Q: What does DD-PBE0 on HSE06 geometries give for the La(Zr)–v(O) center in monoclinic zirconia (charge -2, spin 1/2, on the O site with 3 Zr at a mean 2.09 Å, about C1 symmetry, nucleus: O with 4 Zr at 2.11 to 2.46 Å, 2.46 Å from the atom with the most spin)?
A: The ¹⁷O A_iso is -5.83 MHz, the anisotropic ¹⁷O hyperfine coupling constant b (A∥ = a + 2b) is -0.98 MHz, the ¹⁷O quadrupole coupling constant is -0.82 MHz and the N↑ − N↓ in the atom's Voronoi cell is 0.010 electrons.

Task: estimate the r²SCAN on r²SCAN+rVV10 geometries result for a surface Zn atom (bonded to 3 S, and to N of the adsorbate; level with the adsorbate-free surface's top heavy atom) beside intact adsorbed SiMe3(NMe2) on bare zinc-blende ZnS(110) (adsorption density 0.82 nm⁻²).
Answer: Bader atomic charge q(Zn) in the electronic ground state 0.99 e and q_Bader(Zn) with the core hole (hole charge included) 1.48 e

Task: estimate the rev-vdW-DF2//r²SCAN+rVV10 result for the reaction CuCl(CO)* + H* (on O) → Cu vacancy holding 1 H + CuCl(CO)(g) at a top Cu atom (originally bonded to 1 O) on bare Cu2O(111) surface (1.24 nm² supercell) (remark: not checked against measurements; a state may be metastable; its electronic state is in doubt).
Answer: energy required for desorption of the etch product 1.84 eV

Task: estimate the ωB97X-D3(BJ) result for the homogeneous gas reaction AlH(CH3)2 + SiHCl → Al(SiH2Cl)(CH3)2 (bond insertion).
Answer: Hirshfeld charge of the aluminum atom in the product 0.51 e and Hirshfeld charge of the silicon atom in the product 0.15 e

Task: estimate the ωB97X-D3(BJ) result for the TS of the protolysis SiCl(CH3)3(g) + PH3(g) → CH3Si(CH3)2PH2(g) + HCl(g) (elementary reaction 1 of 2 in the spin-singlet route).
Answer: r(H–Cl) for the bond made in the reaction 2.98 Å and Mayer bond order (MBO) of the H–Cl bond created during the reaction 0.00

Q: What does r²SCAN ΔSCF give for an In atom (neighbours O at 2.08, 2.19, 2.20, 2.24 and 2.29 Å; H at 1.90 Å; nearest metal In at 3.18 Å; 1.9 Å from the defect) at interstitial H (charge -1; as H on metal; nearest metals In at 1.9 Å, In at 2.0 Å, In at 2.9 Å, In at 3.3 Å and In at 3.4 Å) in amorphous In2O3 (a-In2O3) (remark: not checked against measurements; a learned potential made the glass; the structure isn't a minimum in HSE06; usually not the lowest form at this charge; without the cell's charged background, about 0.2 eV higher per unit of positive charge)?
A: The In 3d XPS binding energy shift vs. the mean over In atoms in the defect-free film is -0.22 eV.

Task: estimate the r²SCAN on HSE06 geometries result for the Ir(Al) defect in α-alumina (#167) (charge -2, spin 1, about C3 symmetry, nucleus: O with 3 Al at 1.78 to 1.91 Å and 1 Ir at 2.32 Å, 2.32 Å from the atom with the most spin, mean of 3 alike) (remark: this charge is never the stable one).
Answer: ¹⁷O quadrupole coupling constant 2.09 MHz and N↑ − N↓ in the atom's Voronoi cell 0.082 electrons

Task: estimate the rev-vdW-DF2//r²SCAN+rVV10 result for the reaction Si2Cl6 → SiCl3* + SiCl3* (dissociative adsorption; SiCl3 = trichlorosilyl) on bare anatase TiO2(101) (1.16 nm² cell) (remark: r2SCAN+rVV10 missed its lab check on barriers).
Answer: transition-state energy above the adsorbed reactants 1.15 eV, relative energy of the TS (separated reactants = 0) 0.48 eV, reverse barrier height 1.18 eV and overall energy barrier (largest rise from any state to a subsequent one) 1.15 eV

Q: What does r²SCAN ΔSCF give for the F(O)–Y(La) center in hexagonal lanthanum oxide (#164) (charge +1, on the O site with 6 La at 2.73 Å, atom: F with 5 La at 2.76 to 2.85 Å, 1 Y at 2.86 Å and 6 O at 3.01 to 3.12 Å, part of the defect) (remark: such values missed their lab check, which had only other elements)?
A: The F 1s core-level shift with respect to F_O in the +1 charge state is -0.12 eV, the initial-state component of the F 1s XPS chemical shift, referenced to fluorine substituting for oxygen in the +1 charge state is -0.12 eV and the final-state contribution to the F 1s core-level shift relative to F on the O site in charge state +1 is 0.00 eV.

Task: estimate the r²SCAN result for vacant O site near the boundary between non-crystalline HfO2 and non-crystalline In3GaZn2O8 (2.0 Å into the amorphous In3GaZn2O8 from interface 2, total charge 0, reaction: the O vacancy + H2 → 2 H on its cations) (remark: one path at one site in one model; only one step of a longer route, starting from an intermediate; not checked against measurements).
Answer: EIS relative to neutral site + H2(g) 0.79 eV and apparent activation energy relative to the separated neutral site and gas-phase H2 1.40 eV

Task: estimate the LC-ωPBE-D3(BJ)/SMD//B3LYP-D4 result for the bond-cleaving attack of HF, accompanied by H3PO4, on the Si–N bond of the Si3N4 cluster model Si(OH)2F-NHSiH3 in water (associative reaction path, 1 M etchant as a preformed complex, 3 added explicit waters) (remark: this method missed its lab check).
Answer: G(INT3, adduct) − G(separated reactants) at 25 °C -17.6 kJ mol⁻¹, ΔG‡ of TS4 (Si–N bond scission) measured from the separated reactants at 25 °C 2.6 kJ mol⁻¹ and Gibbs free energy of the product complex relative to the separated reactants at 25 °C -48.7 kJ mol⁻¹

Q: What does harmonic transition-state theory on optB88-vdW//rev-vdW-DF2 give for the reaction MoO2(acac)2* → MoO(acac)2* + O* on Mo(321) precovered with 1.2 acac per nm² (1.67 nm² cell, acac: acetylacetonate) (remark: the same calculation in rev-vdW-DF2 missed its lab check on clean surfaces' barriers; the saddle has no imaginary mode on a rigid slab; may be too fast, as any rise to the separated fragments isn't counted)?
A: The log10(kf/s⁻¹) at 200 °C is 10.2, the log10(kf/s⁻¹) at 300 °C is 10.6, the log10(kf/s⁻¹) at 400 °C is 10.8 and the log10 of the reactive uptake coefficient at 300 °C, excluding site blocking by the layer is 0.0.

Q: What does DD-r²SCAN give for the La(Hf)–W(Hf) center in ordered Hf0.5Zr0.5O2 (#7) (ordered alloy, lowest-energy configuration for each charge state) (remark: not checked against measurements)?
A: The V_rel (q = 0) is 10.1 Å3.

Q: What does RPBE//rev-vdW-DF2 give for the reaction Mo(N(CH3)2)4* → Mo(N(CH3)2)3* + N(CH3)2* on Si-terminated tetragonal MoSi2(112) precovered with 3.6 N(CH3)2 per nm² (1.65 nm² cell)?
A: The apparent activation energy relative to the gas-phase reactant is 3.47 eV.

Task: estimate the HSE06-D3(BJ)//r²SCAN+rVV10 result for the reaction O-H* + O-Ta(NMe2)4* → (O)2Ta(NMe2)3* + HNMe2 (later ligand exchange; following O-H* + Ta(NMe2)5 → O-Ta(NMe2)4* + HNMe2; the grafted Ta is bonded to one O of the surface) on (OH + H)/Si(100)-(2×1) at one pair per dimer with all OH along the same edge of the row (cell area 1.18 nm²) (remark: not checked against measurements; may be largely strain).
Answer: E(separated products) − E(initial state) -0.04 eV, reaction energy with the products still adsorbed -0.42 eV and energy of desorption of the volatile reaction product 0.38 eV

Q: What does r²SCAN+rVV10 give for the band of the antisymmetric Si-Cl stretch of Cl bonded to Ru and Si (one mode per cell) at the reacting site after the step SiCl4 → SiCl3* + Cl* on bare (0001)-oriented Ru (1.0 nm² surface cell) (remark: the product may have lower forms)?
A: The mean internuclear distance r of the bonds taking part in the stretch is 2.177 Å and the k∥ (Cartesian, interatomic, along the bond) is 6.4 eV/Å².